r²SCAN gives BP:Sn (F-43m, [Sn] = 1.3×10²¹ cm⁻³, 3.12% of the B sublattice) (periodic neutral impurities, r2SCAN lattice of the undoped host, spin-orbit coupling neglected) (remark: not checked against measurements) an electron Fermi energy (EF − Ec) with the donors replaced by host atoms and their electrons compensated by jellium of 0.305 eV.
optB88-vdW//rev-vdW-DF2 gives the dissociation of adsorbed CpH into adsorbed Cp and H on Ir(100) (remark: the same calculation in rev-vdW-DF2 missed its lab check) an activation barrier relative to the adsorbed reactant of 0.40 eV and a transition-state energy relative to the gas-phase reactant of -2.51 eV.
rev-vdW-DF2 predicts that the dissociation of adsorbed CH₃NC(CH₃)O into adsorbed CH₃C(O)NCH₂ and H on Cu(111) (remark: not checked against measurements) has a ΔE of reaction with adsorbates at infinite separation of 0.74 eV.
r2SCAN ΔSCF on r2SCAN+rVV10 geometries gives a surface O atom (bonded to H and 2 Pt; 0.5 Å above the adsorbate-free surface's top heavy atom) beside the adsorbed product of the step RuCp2 → C10H9Ru* + H* (RuCp2 dissociates at a C-H bond of a ring) on Pt(111), with a quarter layer of O in fcc hollows (2×2) (coverage 0.94 per nm²) (remark: its lab check passed, but had no case like this; the program warned about the relaxation's electronic state; the product may have lower forms) an O 1s binding energy (referenced to the Fermi level, calibrated to one measured line) of 530.11 eV.
ωB97X-D3(BJ) predicts that the gas-phase silyl-transfer TS leading from the reactants SiH₂I₂ and Si₂Cl₆ to the products SiH₂ISiCl₃ and SiCl₃I (on the singlet potential energy surface) has an imaginary frequency magnitude of 179 1/cm and a Σq_Hirshfeld (atoms of reactant 1) of 0.37 e.
PBEsol predicts that the band of the bend of OH bonded to Si (mixed with the Si-O stretch of OH bonded to Si; the 3rd highest in wavenumber of 3 such; 2 modes per cell) at the reacting site after the step O-H* + Si(nPr)(OMe)3 → O-Si(OMe)3* + C3H8 on α-cristobalite SiO2(101) with 4.9 single silanols per nm² (1.6 nm² cell) (remark: such values missed their lab check in r2SCAN+rVV10; the product may have lower forms) has an intensity-weighted harmonic frequency ΣI_iω_i/ΣI_i of 908 1/cm.
HSE06 on r2SCAN+rVV10 geometries gives flat-constrained layered hexagonal Al₀.₆₇Sc₀.₃₃N with 2.08% P substitution on the anion sublattice (fully relaxed Al₃₂Sc₁₆PN₄₇ supercell, one special quasi-random structure) (remark: not checked against measurements) an energy relative to the wurtzite-type (B4) structure of 115.1 meV per formula unit.
LAK ΔSCF on r2SCAN geometries predicts that an In atom (neighbours O at 2.08, 2.11, 2.16, 2.40 and 2.60 Å; H at 1.80 Å; nearest metal Zn at 3.05 Å; 1.8 Å from the defect) at interstitial H (charge -1; as H on metal; nearest metals In at 1.8 Å, Zn at 1.9 Å, Ga at 2.3 Å, In at 2.6 Å and In at 3.5 Å) in amorphous mixed oxide of indium, gallium and zinc in the atomic proportions 2:3:1 (remark: not checked against measurements; a learned potential made the glass; usually not the lowest form at this charge; includes a lasting rearrangement of the glass; without the cell's charged background, about 0.2 eV higher per unit of positive charge) has an EB(In 3d) − ⟨EB(In 3d, defect-free film)⟩ of 0.15 eV.
HSE06 gives Co on La's site in hexagonal La2O3 (space group P-3m1) (charge -2, spin 1, about C1 symmetry, nucleus: La with 7 O at 2.33 to 2.99 Å, 3.43 Å from the atom with the most spin, mean of 2 alike) (remark: hardly checked against measurements for such a metal; the isotropic part lacks core polarization) a smallest-magnitude principal value of the ¹³⁹La hyperfine tensor of -2.54 MHz, a ¹³⁹La A-tensor principal component (intermediate in magnitude) of -2.72 MHz and a principal ¹³⁹La hyperfine coupling of largest magnitude of -3.55 MHz.
RPBE//r2SCAN+rVV10 predicts that the reaction O-H* + AlCl3 → O-AlCl2* + HCl (first ligand exchange) on monoclinic HfO₂(001) ALD starting surface with 7.6 bridging hydroxyls (OH) per nm² (slab model with a 1.06 nm² lateral cell) (remark: not checked against measurements) has an adsorption energy before reaction (negative if bound) of -1.17 eV, an energy of the separated products relative to the separated reactants of -0.99 eV, a reaction energy at the most stable site found, from separated reactants to separated products of -1.33 eV, a reaction energy to the adsorbed product state, referenced to the separated reactants, before desorption of -0.90 eV and an energy required to desorb the gaseous product of -0.09 eV.
HSE06+D3(BJ)//r2SCAN+rVV10 predicts that Ni2 adsorbed on clean wurtzite ZnO(101̄0) (most favorable adsorption geometry found, cluster unreacted with the surface) (remark: the same calculation in r2SCAN+rVV10 missed its lab check; the intact adatom is only metastable) has a cluster binding energy per atom vs. separated adatoms on the surface (positive = bound) of 0.54 eV and a detachment energy of one atom to an isolated adatom of 1.07 eV.
HSE06 ΔSCF on r2SCAN+rVV10 geometries predicts that a surface O atom (bonded to Si, and to W of the adsorbate; 0.1 Å above the adsorbate-free surface's top heavy atom) beside the adsorbed product of the step O-H* + WF6 → O-WF5* + HF on 4H-SiC(0001) with a monolayer of OH (one on each top Si site) (at a coverage of 1.02/nm²) (remark: its lab check passed, but had no case like this; an idealized termination; the product may have lower forms) has an O 1s core ionization energy (relative to the vacuum level of the surface with no adsorbate, calibrated using one experimental peak) of 537.22 eV.
harmonic transition-state theory on RPBE//rev-vdW-DF2 predicts that cleavage of SiH₄* into SiH₃* and H* on NiSi(111) with Ni/Si termination and 1.9 preadsorbed EtCp per nm² (slab area 1.54 × 10⁻¹⁴ cm² per cell) (remark: an adsorbed state may be short-lived; the saddle has no imaginary mode on a rigid slab; the reactant is unbound in this method, so this means little) has a log10 of the forward rate constant in s⁻¹ at 200 °C of 7.3, a log10 of the forward rate constant in s⁻¹ at 300 °C of 8.0 and a log10 of the forward rate constant in s⁻¹ at 400 °C of 8.5.
HSE06 on r2SCAN geometries predicts that an O atom (bonded to 2 Ga; to 3 Ga without the defect; 3.72 Å from the defect) at an O vacancy (charge +2; the missing O was bonded to 3 Ga; nearest metals Ga at 2.0 Å, Ga at 2.2 Å, Ga at 2.2 Å, Ga at 3.1 Å and Ga at 3.6 Å) in amorphous Ga-Zn oxide (Ga:Zn = 5:1) (remark: such values missed their lab check; a learned potential made the glass; the sign means little, as η is near 1) has a ¹⁷O quadrupolar coupling constant C_Q of 5.12 MHz.
r2SCAN+rVV10 gives the band of the antisymmetric C-H stretch of CH3 bonded to N (the higher in wavenumber of 2 such; 2 modes per cell) at the reacting site before the step O-H* + O-SiMe2(NMe2)* → (O)2SiMe2* + HNMe2 (earlier: SiMe2(NMe2)2 binds at O-H and loses NMe2 as HNMe2) on hydroxylated α-Al₂O₃(0001) with a bridging OH density of 15.3 nm⁻² (computational cell 1.4 nm² in area) (remark: such values missed their lab check in r2SCAN+rVV10) an intensity-weighted harmonic frequency ΣI_iω_i/ΣI_i of 3108 1/cm, an anharmonic wavenumber ν̃_anh (Morse approximation) of 2975 1/cm and an ω_harm (D in place of H) of 2298 1/cm.
r²SCAN gives an O vacancy with added 2 H near the interface of SiO2 on the polar faces of 4H-SiC (5.0 Å inside the amorphous SiO₂ layer from interface 1, which it forms with the Si face ((0001)) of 4H-SiC) (remark: one site in one model; not checked against measurements) a passivation reaction energy referenced to H₂ molecules, with the Fermi level at midgap of 4H-SiC (negative = exothermic) of -1.47 eV.
DD-r2SCAN predicts that a vacancy–H defect pair (v_As–Hᵢ) in zincblende gallium arsenide (space group No. 216) (m = 0 μB (q = 0) and 1 μB (q = -1), metastable geometry for q = 0 and -1) (remark: one charge is never the lowest (negative U); other motions may carry the capture; from an extrapolated curve; such barriers missed their lab check, and real ones can be far lower) has a Marcus activation energy for hole capture by the defect in charge state -1 of 0.32 eV.
HSE06 predicts that hexagonal Laves phase Os₂Y (remark: not checked against measurements; the lattice has imaginary phonons at 295 K in one or more functionals; this method has a lower state, which isn't used) has a ballistic conductance per unit area across the (0001) plane of 0.674 ×10¹⁵ S/m², a ballistic conductance per unit area across the (101̄0) plane of 0.531 ×10¹⁵ S/m², a ballistic conductance per unit area across the (112̄0) plane of 0.541 ×10¹⁵ S/m², a ballistic conductance per unit area across the (101̄1) plane of 0.611 ×10¹⁵ S/m² and an average Sharvin conductance per unit area over all plane orientations of 0.617 ×10¹⁵ S/m².
r2SCAN+rVV10 gives Br/Ru(101̄0) with 17.4 Br atoms nm⁻² adsorbed on the originally clean surface (periodic surface cell, 0.92 nm² in area) (remark: a lower structure may exist; a rebuilt layer, which a real surface needn't reach; its electronic state is in doubt; r2SCAN+rVV10's magnetism here may be an artefact) a mean Bader charge before the modification, lifted surface Ru bonded to 5 Br of the added atoms of -0.04 e and an average Bader charge after modification on lifted surface Ru bonded to 5 added Br of 1.09 e.
B3LYP-D4/C-PCM predicts that the second intermediate in the aqueous cleavage of the Si-O bond of Si(OH)F2-OH by HF with H3PO4 (3 further explicit waters, etchant at 1 mol/L, its parts already together, associative path; at this point: adduct) has a d(Si–O) for the bond to the leaving group of 1.825 Å.
r2SCAN+rVV10 gives a surface Al atom (bonded to 6 Al, and to N of the adsorbate; 0.4 Å above the adsorbate-free surface's top heavy atom; one of 3 alike) beside reacted Sn(NMe2)4 (split into C6H18N3Sn (on Al) and C2H6N (on Al)) on adsorbate-free Al (111) facet (at a coverage of 0.91/nm²) (remark: other products may be lower) a shortest Al–Al bond length of 2.80 Å, a longest Al–Al bond of 2.99 Å and a surface–adsorbate Al–N bond length of 1.93 Å.
r²SCAN predicts that an O atom (bonded to 2 Ga and 1 Zn at 1.85 to 1.97 Å) in a-GaZnO (Ga:Zn = 1:1) (quenched structure 6, no defects) (remark: such values missed their lab check; a learned potential made the glass) has a ¹⁷O quadrupolar coupling constant C_Q of 4.52 MHz and an EFG tensor asymmetry of 0.32.
r2SCAN+rVV10 predicts that WCl₅ on Si₀.₅Ge₀.₅(100)-(2×1):Cl, one Cl on every dimer atom (not dissociated, surface concentration 0.82E14 cm-2) (remark: one random arrangement of the alloy) has a deformation energy of the substrate of 0.00 eV, an adsorbate preparation energy of 0.00 eV, an interaction energy of the deformed adsorbate and surface of -0.40 eV, an adsorption energy contribution from nonlocal vdW correlation of -0.29 eV, a zero-point vibrational energy difference upon adsorption of 0.01 eV and an ω_max of the adsorbate (harmonic) of 418 1/cm.
RPBE//rev-vdW-DF2 gives the reaction Si₃H₈(a) + Cl(a) → SiH₃SiH₂SiH₂(a) + HCl(a) on Si-terminated (112) tetragonal WSi₂ precovered to 8.0 Cl per nm² (slab area 1.24 × 10⁻¹⁴ cm² per cell) (remark: not checked against measurements; the surface itself rearranges; the layer rearranges into a lower form than its reference; the layer has a lower arrangement that the search missed; may include a further rebuilding of the surface) a ΔE of reaction with adsorbates at infinite separation of 0.90 eV.
binary-encounter-Bethe (BEB) theory on G0W0 levels//ωB97X-D3(BJ) predicts that gaseous Si(GeH3)Cl3 (name: trichloro(germyl)silane) (remark: not checked against measurements) has a position of the maximum in the electron ionisation cross-section of 65 eV.
r2SCAN+rVV10 predicts that the band of the bend of CH bonded to two C and Rh (mixed with the C-C stretch of CH bonded to two C and Rh; the 3rd highest in wavenumber of 6 such; 2 modes per cell) at the reacting site after the step RuCp2 → Ru(C5H5)* + C5H5* on bare (111)-oriented Rh (computational cell 1.0 nm² in area) (remark: such values missed their lab check in r2SCAN+rVV10; the product may have lower forms) has an ω_harm (lowest mode of the band) of 1042 1/cm and an upper end of the band's harmonic frequency range of 1052 1/cm.
LAK on r2SCAN geometries gives an O atom (bonded to 1 In and 3 Zn; 3.99 Å from the defect) at interstitial H (charge -1; as H on metal; nearest metals Zn at 1.6 Å, In at 1.9 Å, Zn at 2.1 Å, Zn at 2.6 Å and Zn at 3.2 Å) in amorphous In-Zn oxide (In:Zn = 1:2) (remark: such values missed their lab check; a learned potential made the glass; usually not the lowest form at this charge) a ¹⁷O quadrupolar coupling constant C_Q of -1.98 MHz.
ωB97M-V/SMD//B3LYP-D4 gives the cleavage of the Al–O bond by aqueous HF₂⁻ in the AlF₂(H₂O)-OAl(OH)₂(H₂O) cluster model of Al₂O₃ (3 additional explicit water molecules, 1 M etchant, pathway in which the metal first binds the incoming group) (remark: this method missed its lab check; includes the metal's uptake of water; the metal may hold too few waters; forms with a further bridge, which can be much lower, were left out) a ΔG of the product complex vs. separated reactants (25 °C) of -60.5 kJ/mol.
rev-vdW-DF2 predicts that an ordered monolayer of the phosphonic acid C11H26NO3P (R-PO(OH)2 → RPO3H* + H*, R = 11-aminoundecyl, H* on a surface anion) on clean GaN(101̄0) surface (1-molecule cell, 3.04 molecules/nm²) (remark: protons moved, so the layer isn't quite the equation's product) has a total number of gauche linkages in the tails of 0 per cell, a ⟨N_bonds⟩ (molecule–surface) of 2 per molecule and a mean d(O_mol–Ga_surf) of 1.85 Å.
r2SCAN ΔSCF on HSE06 geometries gives an O atom (bonded to 3 Al at 1.73 to 2.06 Å; 4.7 Å from the defect's centre; 4.2 Å into the amorphous Al2O3 from the other interface) at an O vacancy (charge 0; 3.3 Å into the amorphous Al2O3 from the interface) in a stack of amorphous Al2O3 on amorphous In3GaZn2O8 (remark: atoms' shifts narrowly missed their lab check; one small model of the interface) an O 1s core-electron binding energy shift (ΔCEBE), zeroed at the interior average of the amorphous Al₂O₃ film without the defect of -0.58 eV.
PBEsol on rescaled r2SCAN geometries gives the Ti_Mo-B_i pair in Mo (molybdenum) (space group No. 229) (separated by 2.23 Å, 2 host atoms adjacent to both, 5 Mo around B, 108-site supercell) (remark: not checked against measurements; the interaction reaches far, so further shells and periodic images may matter) a binding energy (positive for attraction) of 0.008 eV.
B3LYP-D4/C-PCM predicts that the second intermediate of Si–Ge bond scission in Si(GeH₃)(OH)₂–GeH₃ (SiGe cluster model) by aqueous F⁻ (1 further explicit water, etchant at 1 mol/L, associative path; at this point: with the bond broken and a new group on the center) has a d(Si–Ge) for the bond to the leaving group of 4.084 Å, a Si–F distance to the incoming group of 1.624 Å and an angle of the new bond relative to the bond to the leaving group of 154 °.